| formula | space group | case | method | remark | result |
|---|---|---|---|---|---|
| anatase (TiO2) | - | Co_Ti center, μ_tot(q = 0) = 1 μB, μ_tot(q = -1) = 2 μB, q = -1 in a metastable atomic configuration | r2SCAN meta-GGA | the same atoms are lower as another defect; a lower electronic state was found; the host also self-traps holes; such barriers missed their lab check, and real ones can be far lower | classical capture barrier from the configuration-coordinate curves (hole capture at charge -1) 0.12 eV; Marcus capture barrier (hole capture at charge -1) 0.10 eV |
| GaN | P63mc | interstitial Cu atom at a perfect basal ⟨a⟩ screw dislocation, Burgers vector 1/3⟨11-20⟩, line along ⟨11-20⟩, core structure: shuffle set, in the middle of a six-membered ring, one defect per 12.7 Å of line | HSE06 on r²SCAN geometries | the same calculation in r2SCAN missed its lab check in Si; the core shifts or is rebuilt, so it depends on the defects' spacing | binding energy to the dislocation (positive if they attract, charge +1) 1.84 eV |
| (101) face of α-cristobalite (SiO2) bearing 4.9 single silanols (≡Si–OH) per square nanometre | - | reaction O-SiH3* + OH → O-SiH2* + H2O (hydrogen abstraction by a radical; following O-H* + SiH3(NiPr2) → O-SiH3* + HNiPr2; the grafted Si is bonded to one O of the surface), 1.63 nm² surface cell | HSE06-D3(BJ)//r²SCAN+rVV10 | - | calculated gap of the thin slab with its surface states (before the step) 7.51 eV; highest occupied level of the slab (before the step, relative to vacuum) -8.85 eV; lowest unoccupied level of the slab (before the step, relative to vacuum) -1.34 eV; calculated gap of the thin slab with its surface states (after the step, with any gaseous product gone) 3.11 eV; highest occupied level of the slab (after the step, with any gaseous product gone, relative to vacuum) -5.93 eV; lowest unoccupied level of the slab (after the step, with any gaseous product gone, relative to vacuum) -2.82 eV |
| loss of one Cl atom from adsorbed Ti(CH3)Cl3 to the surface, forming Ti(CH3)Cl2* and Cl*, on Al-terminated Al3Ti(110) | - | - | RPBE//rev-vdW-DF2 | this method puts whole depositions too far uphill | reaction energy (each species adsorbed separately) 0.23 eV |
| an NbOI2-type monolayer of NbOI2 | - | at +4% biaxial strain, relaxed from a polar start | HSE06 on r²SCAN+rVV10 geometries | not checked against measurements | in-plane 2D polarization 197 pC/m; effective charge of a metal atom over its polar displacement 8.0 e |
| 4H-SiC | - | Al_i center, polytype 4H, total charge Q = +3 | HSE06 (partly with r²SCAN force constants) + T-matrix | not checked against measurements; the defect's scattering is probably a little low; a charged defect's resonance can depend on the cell's size | lowest resonant phonon-scattering frequency (sharp or broad, from the scattering phase shifts) 8.8 THz |
| zinc-blende ZnS | F-43m | Fe on Zn's site | HSE06 hybrid DFT | this method missed its lab check | highest stable charge 1 e; lowest stable charge -1 e |
| Ir(111) with no preadsorbed species | - | band of the Si-H stretch of SiH2 bonded to three Ir (the higher in wavenumber of 2 such; one mode per cell) at the reacting site before the step SiH3* → SiH2* + H* (earlier: SiH4 dissociates at its bond to H), 1.0 nm² supercell | r²SCAN+rVV10 | such values missed their lab check in r2SCAN+rVV10; one H had left the Si atom beforehand, which the equation doesn't show | harmonic wavenumber 2170 cm-1; anharmonic wavenumber (Morse estimate) 2090 cm-1; harmonic wavenumber with D in place of H 1562 cm-1 |
| non-crystalline In-Ga oxide of metal composition In:Ga = 1:2 | - | O atom (bonded to 2 In and 1 Ga; 2.64 Å from the defect) at interstitial H (charge +1; as a hydroxyl; nearest metals Ga at 2.5 Å, Ga at 2.7 Å, Ga at 2.7 Å, In at 2.7 Å and Ga at 3.3 Å) | r2SCAN meta-GGA | not checked against measurements; a learned potential made the glass; without the cell's charged background, about 0.2 eV higher per unit of positive charge; with the core hole its sign may differ | initial-state O 1s binding-energy shift (relative to its element's mean in the defect-free film) -0.40 eV; initial-state O 1s binding-energy shift (relative to the same atom without the defect) 0.31 eV |
| reaction 2 Ru(Me-amd)2(CO)2(g) + 9 SiH2Cl2(g) → Ru2Si3(s) + 6 SiHCl3(g) + 4 CH3NCCH2(g) + 4 HCN(g) + 4 CO(g) + 12 H2(g) | - | Me-amd: N,N'-dimethylacetamidinate | rev-vdW-DF2 | this method missed its lab check, putting depositions too far uphill | reaction free energy with each gas at 1 bar (200 °C) -0.37 eV |
| reaction (CH3)2NNH2* → N(CH3)2* + NH2* on Ru(0001) precovered with 1.3 dmpd per nm² | - | 1.59 nm² cell, dmpd: 2,4-dimethylpentadienyl | r²SCAN+rVV10//rev-vdW-DF2 | the same calculation in rev-vdW-DF2 missed its lab check on clean surfaces' barriers; the clean surface's cell may differ in width | energy of the transition state less that on the clean surface, both relative to the gas 0.39 eV |
| amorphous Ga-Zn oxide (Ga:Zn = 1:5) | - | O atom (bonded to 1 Ga and 3 Zn; 3.33 Å from the defect) at interstitial H (charge +1; as a hydroxyl; nearest metals Ga at 2.5 Å, Zn at 2.6 Å, Zn at 2.9 Å, Zn at 2.9 Å and Zn at 3.0 Å) | HSE06 on r²SCAN geometries | such values missed their lab check; a learned potential made the glass | quadrupole coupling C_Q of ¹⁷O 2.68 MHz |
| a Ga vacancy with added 2 H near the interface of Al2O3 on GaN(0001) | - | 3.4 Å into the GaN from interface 1, the Ga face, (0001), of GaN against Al2O3 | HSE06 hybrid DFT | one site in one model | net spin moment (charge state +1) 0.00 μB |
| the reaction SiIN(CH3)2* → SiN(CH3)2* + I* on Si-terminated Mo5Si3(110) | - | - | RPBE//rev-vdW-DF2 | not checked against measurements | reaction energy (each species adsorbed separately) -0.88 eV |
| hydroxylated α-Al2O3(0001), with 15.3 bridging OH per nm² | - | reaction O-H* + O-Ta(OH)4* → (O)2Ta(OH)3* + H2O (condensation; following O-H* + TaCl5 → O-TaCl4* + HCl and then O-TaCl4* + H2O → O-TaCl3(OH)* + HCl and then O-TaCl3(OH)* + H2O → O-TaCl2(OH)2* + HCl and then O-TaCl2(OH)2* + H2O → O-TaCl(OH)3* + HCl and then O-TaCl(OH)3* + H2O → O-Ta(OH)4* + HCl; the grafted Ta is bonded to one O and two OH of the surface), 1.37 nm² cell | transition-state theory on HSE06-D3(BJ)//r²SCAN+rVV10 | not checked against measurements; the products lie above the transition state | log10 of the rate constant of crossing the barrier in s⁻¹ (100 °C) 6.8; log10 of the rate constant of crossing the barrier in s⁻¹ (200 °C) 8.1; log10 of the rate constant of crossing the barrier in s⁻¹ (300 °C) 8.9; log10 of the rate constant of crossing the barrier in s⁻¹ (400 °C) 9.5 |
| reaction cyclo[CH2CHCHCHCHCH]* → C6H6* + H* on Al/Ru-terminated RuAl(110) | - | - | RPBE//rev-vdW-DF2 | - | activation barrier from the adsorbed reactant 0.72 eV |
| gaseous V(NtBu)I3 | - | name: (tert-butylimido)triiodovanadium | ωB97X-D3(BJ) | - | V-N distance 1.567 Å; V-I distance (center to ligand) 2.484 Å; I-V-I angle 114 degrees; I-V-N angle 105 degrees |
| bare ZrN(100) | - | ordered monolayer of the amine C18H39N (R-NH2 → RNH2*, R = octadecyl) | BEEF-vdW on rev-vdW-DF2 geometries | this kind of calculation missed its lab check | packing density with the lowest energy per molecule (out of 3.18, 3.82 and 4.77) 4.77 molecules/nm² |
| 2H-AlN | - | Ni_Al center, charge -1, spin 1, about Cs symmetry, nucleus: Ni with 4 N at 2.01 to 2.03 Å, part of the defect and with the most spin | DD-PBE0 on HSE06 geometries | - | net spin on the atom (in its Voronoi cell) 1.707 electrons |
| carbon impurity in the Σ = 5 (001) twist grain boundary of bcc tungsten | - | areal solute density 1.0 atoms/nm² | RPBE | the same calculation in r2SCAN missed its lab check | segregation energy from its most stable site in bulk W (negative if bound) (most stable site) -3.42 eV |
| near-interfacial O vacancy in the am-Al2O3/ZnO(11-20) heterostructure | - | at a depth of 3.5 Å in amorphous Al2O3 from interface 2, 3-fold coordinated by Al | HSE06 hybrid DFT | one site in one model; one charge is only metastable; not converged with the cell's size; this method missed its lab check; includes rebonding | vertical level above valence band of ZnO (charge 0 to +1) 1.54 eV; relaxation energy after the vertical transition (charge 0 to +1) 1.68 eV; mass-weighted displacement ΔQ between the charge states (+1/0) 7.4 amu^½ Å |
| the reaction CH2N* → CH2* + N* on Al/Cu-terminated η2-CuAl(001) (axes b < c < a) | - | - | optB88-vdW//rev-vdW-DF2 | the same calculation in rev-vdW-DF2 missed its lab check; a structure isn't fully relaxed | activation barrier from the adsorbed reactant 1.84 eV |
| Ga3AlP4 | P-43m | Ba_Ga center, alloy with an ordered atomic arrangement | HSE06 hybrid DFT | not checked against measurements | transition level above valence band (+1/0) 0.33 eV; transition level below conduction band (+1/0) 1.96 eV; transition level above valence band (0/-1) 0.96 eV; transition level below conduction band (0/-1) 1.32 eV |
| Mo(110) with no preadsorbed species | - | band of the N-C stretch of CH3 bonded to N (mixed with the N-C stretch of CH2 bonded to two Mo and N; one mode per cell) at the reacting site after the step NMe2* → MeN=CH2* + H* (earlier: NMe2 is adsorbed alone), 1.1 nm² supercell | DFT (PBEsol) | the product may have lower forms | mean length of the stretching bonds 1.458 Å |
| gaseous NbF5(NHMe2) | - | name: (dimethylamine)pentafluoroniobium | binary-encounter-Bethe (BEB) theory on G0W0 levels//ωB97X-D3(BJ) | not checked against measurements | total electron-impact ionization cross section at 12 eV 0.000250 Å²; total electron-impact ionization cross section at 15 eV 0.361 Å²; total electron-impact ionization cross section at 20 eV 3.39 Å²; total electron-impact ionization cross section at 30 eV 8.97 Å²; total electron-impact ionization cross section at 50 eV 14.7 Å²; total electron-impact ionization cross section at 70 eV 16.9 Å² |
| a free-standing (110) film of 10 cation layers cut from zinc blende (F-43m) ZnO | - | indexed on a 4.5 × 4.5 × 4.5 Å cell, 2×2 cell, with 3 H2O taken up on each face per 58 Å² cell | PBEsol on r²SCAN+rVV10 geometries | not checked against measurements; sensitive to the arrangement of H | magnitude of the difference between its faces' vacuum levels 0.00 eV |
| zinc blende GaP | - | P_i center, μ_tot(q = +1) = 0 μB, μ_tot(q = 0) = 1 μB, q = +1 in a metastable atomic configuration | r2SCAN meta-GGA | such values missed their lab check | relaxation energy (charge +1, from the geometry of charge 0) 0.21 eV; Huang Rhys factor (charge +1, from the geometry of charge 0) 23; effective phonon energy (charge +1, along the +1/0 configuration coordinate) 8 meV; relaxation energy (charge 0, from the geometry of charge +1) 0.23 eV; Huang Rhys factor (charge 0, from the geometry of charge +1) 17; effective phonon energy (charge 0, along the +1/0 configuration coordinate) 13 meV |
| amorphous HfO2 on amorphous SiO2 | - | O atom (bonded to 3 Hf at 2.06 to 2.11 Å; 3.9 Å from the defect's centre; 2.1 Å into the amorphous HfO2 from the interface) at interstitial H (charge +1; 5.8 Å into the amorphous HfO2 from the interface) in a stack | HSE06 ΔSCF | atoms' shifts narrowly missed their lab check; one small model of the interface | core-level O 1s binding-energy shift (relative to the mean line inside the amorphous HfO2 without the defect) 0.21 eV |
| amorphous indium gallium zinc oxide with an atomic ratio of In:Ga:Zn = 2:1:1 | - | O atom (bonded to 2 In and 1 Ga; 2.85 Å from the defect) at an O vacancy (charge 0; the missing O was bonded to 1 In, 2 Ga and 1 Zn; nearest metals Ga at 1.6 Å, Ga at 1.6 Å, In at 2.2 Å, Zn at 2.4 Å and In at 3.7 Å) | LAK on r²SCAN geometries | such values missed their lab check; a learned potential made the glass | quadrupole coupling C_Q of ¹⁷O 4.08 MHz |
| non-crystalline Ga-Zn oxide of metal composition Ga:Zn = 2:1 | - | O atom (bonded to 3 Ga; 3.05 Å from the defect) at an O vacancy holding two H (charge 0; as two H on metals; the missing O was bonded to 2 Ga and 1 Zn; nearest metals Ga at 2.0 Å, Zn at 2.0 Å, Ga at 2.3 Å, Ga at 3.2 Å and Ga at 3.2 Å) | LAK on r²SCAN geometries | such values missed their lab check; a learned potential made the glass; the sign means little, as η is near 1 | quadrupole coupling C_Q of ¹⁷O -4.39 MHz |
| Ta4N5 | I4/m | Au on N's site, the lowest of the inequivalent sites | r2SCAN meta-GGA | - | Bader charge of Au -0.54 e; magnetic moment of Au 0 μB; relaxation volume 9.4 Å³; shortest Au-N distance 2.44 Å; shortest Au-Ta distance 2.61 Å |
| the aqueous cleavage of the Si-Br bond of Si(SiH3)3-Br (a cluster model of silicon after a halogen's etch) by water (helped by F⁻) | - | 3 further explicit waters, etchant at 1 mol/L, associative path | LC-ωPBE-D3(BJ)/SMD//B3LYP-D4 | this method missed its lab check; rough, as its top isn't a saddle | Gibbs energy barrier at 25 °C (largest rise from the reactants or any minimum reached first) 25.5 kJ/mol; log10 of the Eyring rate per bond in s⁻¹ (25 °C, 1 mol/L of etchant) 8.3 |